Q: What does r2SCAN meta-GGA give for the (010) orthorhombic Al2PdPt2Zr3Mg surface in No. 38 (12.4 Å film)?
A: The mean NN distance is 2.671 Å, the geometric slab thickness excluding atomic radii is 10.87 Å and the closest atom–atom distance is 2.534 Å.

Q: What does r2SCAN meta-GGA give for monoclinic Au2In3Sb3P2 in No. 12 (remark: doubtful: the cell and its end members may not have kept one structure)?
A: The In3Au2Sb5–In3Au2P5 mixing energy (C2/m endmembers as reference) is 2.363 meV atom⁻¹.

Q: What does r²SCAN+SOC give for substitutional vanadium on the tantalum site (site 1 of 2) in trigonal NbTa2Hf3C6 in No. 156 (1 in 6)?
A: The DOS within ~0.4 eV of EF is 0.252 states/eV per atom.

Task: estimate the r²SCAN+D4 result for tetragonal InAu2Mg3 in No. 123 (remark: doubtful: it includes the strain energy of another functional's geometry).
Answer: E_f -0.46 eV atom⁻¹

Task: estimate the MS-B86bl result for orthorhombic Ga5Co2La in No. 71.
Answer: computed bandgap 0.00 eV

Task: estimate the HSEsol result for a (100)-oriented film of InPt2Ti2 (about 7 Å thick (on the ordered crystal's own axes), with Pd for the outermost Pt).
Answer: computed bandgap 0.00 eV

Q: What does WC give for tetragonal ZnPt5Co4 in No. 123?
A: The DOS within ~0.2 eV of EF is 1.052 states/eV per atom, the spin polarization around the Fermi energy is -65.80 % and the maximum site-projected spin moment is 1.925 μ_B.

Task: estimate the r2SCAN meta-GGA result for tetragonal Pt2Hf in No. 139.
Answer: cell parameter a 3.439 Å, unit-cell edge length c 8.709 Å, ρ 18.34 g/cm^3, mean NN distance 2.789 Å and closest atom–atom distance 2.782 Å

Q: What does HSE06 hybrid DFT give for a neutral tungsten vacancy (V_W) in rhombohedral Al2Mo3W3 in No. 155 (32-atom cell, from the pure elements) (remark: doubtful: it includes the strain energy of another functional's geometry)?
A: The defect formation enthalpy ΔHf is 3.88 eV.

Q: What does LDA (VWN) give for the (110) tetragonal InNbZr2 surface in No. 123 (12.4 Å film)?
A: The DOS within ~0.2 eV of EF is 1.216 states/eV per atom.

Q: What does HSE06 hybrid DFT give for Y6RuSb2 in P-62m?
A: The DOS within ~0.2 eV of EF is 0.802 states/eV per atom.

Q: What does WC give for L12 Pd3V (remark: doubtful: the average over energy may be far from the value at the Fermi level itself, and can even change the other way)?
A: The DOS within ~0.4 eV of EF is 1.009 states/eV per atom and the spin polarization around the Fermi energy is 75.28 %.

Q: What does AM05 give for the (100) monoclinic Ni8Co4Fe surface in No. 12 (3.9 Å film) (remark: doubtful: it includes the strain energy of another functional's geometry)?
A: The surface energy σ is 3.37 J m⁻².

Q: What does BLYP give for the (100) tetragonal Pb5SSe3Te surface in No. 107 (8.7 Å film) (remark: doubtful: it includes the strain energy of another functional's geometry)?
A: The surface energy σ is 0.07 J m⁻².

Q: What does r2SCAN meta-GGA give for the (010) monoclinic BiAuPtBaSb surface in No. 11 (9.6 Å film)?
A: The surface energy σ is 0.59 J m⁻².

Task: estimate the r2SCAN meta-GGA result for substitutional cobalt on the calcium site (Co_Ca) in orthorhombic Cu2CaO3 in No. 59 (1 in 8) (remark: doubtful).
Answer: DOS within ~0.4 eV of EF 0.184 states/eV per atom and net spin magnetic moment per cell 1.617 μ_B

Task: estimate the GGA-PBEsol result for a (001)-oriented surface of tetragonal gadolinium niobate (GdNbO4) in No. 88 (5.5 Å film).
Answer: ionization potential 7.11 eV

Task: estimate the r2SCAN meta-GGA result for the (001) surface of Zr2N in I41/amd (7.1 Å film).
Answer: surface energy σ 1.80 J m⁻²

Q: What does HSE06 hybrid DFT give for a neutral hafnium vacancy (V_Hf) (3-fold site) in rhombohedral Hf4C3S in No. 166 (32-atom cell)?
A: The DOS within ~0.4 eV of EF is 0.105 states/eV per atom.

Q: What does HSE06 hybrid DFT give for a (001)-oriented film of Pt2Ta (about 10 Å thick)?
A: The DOS within ~0.2 eV of EF is 0.427 states/eV per atom.

Task: estimate the GGA-PBEsol result for orthorhombic Al5Cu2NiCoRu in No. 38.
Answer: E_f -0.50 eV atom⁻¹

Task: estimate the HISS result for the (110) tetragonal Au3PdHf2 surface in No. 99 (4.9 Å film).
Answer: computed bandgap 0.00 eV

Task: estimate the TM result for trigonal Sn3GeS3Se5 in No. 156.
Answer: computed largest energy gap near the Fermi level 0.239 eV and computed gap between the highest occupied and lowest unoccupied levels 0.239 eV

Q: What does HISS give for trigonal VBaKF6 in No. 156?
A: The computed gap between the highest occupied and lowest unoccupied levels is 5.223 eV and the maximum site-projected spin moment is 1.659 μ_B.

Q: What does r2SCAN meta-GGA give for the (110) tetragonal AgPd2Ca3 surface in No. 123 (10.0 Å film)?
A: The work function φ is 2.89 eV.

Q: What does DFT-LDA give for orthorhombic Cd3MgTe4 in No. 25?
A: The computed largest energy gap near the Fermi level is 0.813 eV and the computed gap between the highest occupied and lowest unoccupied levels is 0.813 eV.

Task: estimate the HSE06 hybrid DFT result for neutral tellurium on the sulfur site (Te_S) (site 1 of 3) in monoclinic Pb4S3Te in No. 6 (32-atom cell, from the pure elements) (remark: doubtful: it includes the strain energy of another functional's geometry).
Answer: defect formation enthalpy ΔHf 0.26 eV

Q: What does GGA-PBEsol give for trigonal MoTa5 in No. 164?
A: The incompressibility is 218 GPa.

Q: What does PET-OMat-S (machine-learned potential) give for orthorhombic Pb3Fe2V in No. 65?
A: The volume per atom is 20.7 Å³ per atom.

Task: estimate the OFR2 result for MgGa2Te4 in I-42m.
Answer: computed bandgap 0.77 eV

Q: What does DFT-LDA give for the (001) surface of ZrIr4Sn6 in I-42m (9.6 Å film)?
A: The work function φ is 4.62 eV.

Q: What does r²SCAN+SOC give for the (0001) hexagonal Sn2Ta surface in No. 180 (7.4 Å film)?
A: The DOS within ~0.2 eV of EF is 0.912 states/eV per atom.